r2SCAN+rVV10 run on YbFe2Ge2 (ytterbium iron germanide) in I4/mmm, no. 139, ferromagnetic finished: volume = 16.3 Å³ per atom